Calculations on RhTiP (No. 216) with vdW-DF3-opt2 yield a cell volume per atom of 15.7 Å³/atom.

With r2SCAN, we obtain for Pt2PbSrF12 (No. 166) an enthalpy of formation of -2.30 eV atom⁻¹.

Calculations on a Cd dopant on a Ni site in Ni2B (No. 140) (on 1 of 16 sublattice sites) with r2SCAN yield an a-axis length of 4.996 Å, a cell length c of 4.282 Å, an average distance from the dopant site to its 15 nearest neighbors of 2.552 Å and a relative variation of the volume per atom of 4.450 %.

With r2SCAN, we obtain for the (100) surface of TaNb2Al9 (C2/m) (8.6 Å film) an average nearest-neighbour interatomic distance of 2.686 Å, a separation of the film's two opposite outermost atomic planes of 7.403 Å and a minimum interatomic distance of 2.624 Å.

With HSE06, we obtain for an Al dopant on an In site in InBaO3 (No. 221) (on 1 of 7 sublattice sites) (remark: doubtful: the cell isn't fully relaxed) a DOS within ~0.4 eV of E_F of 0.575 states/eV per atom.

With r2SCAN, we obtain for the (111) surface of Nb2Ru6B (Fm-3m) (4.5 Å film) a surface energy σ of 2.74 J/m².

With r2SCAN, we obtain for Li4Sc3InTe8 (C2/m) a cell volume per atom of 26.1 Å³/atom.

Calculations on In5PdY3 (No. 189) with r2SCAN yield a computed electronic band gap of 0.00 eV.

With r2SCAN, we obtain for a Sn dopant on an Al site in AlY2Mg (No. 123) (on 1 of 8 sublattice sites) a DOS within ~0.4 eV of E_F of 0.628 states/eV per atom.

Calculations on a C dopant on a N site (next to 2 Al and 2 Ga) in Al2GaN3 (No. 157) (on 1 of 18 sublattice sites) with r2SCAN yield a net spin magnetization integrated over the cell of 0.998 μ_B and a largest local spin magnetic moment μ_spin of 0.331 μ_B.

With PBEsol, we obtain for the (100) surface of SrNiGa3 (I4mm) (10.7 Å film) a work function φ of 3.78 eV.

Calculations on the neutral N vacancy (site 1 of 2) in Ga5N2PAs2 (No. 8) (30-atom supercell, elemental reference states) with r2SCAN yield a defect formation enthalpy ΔH_f of 1.23 eV.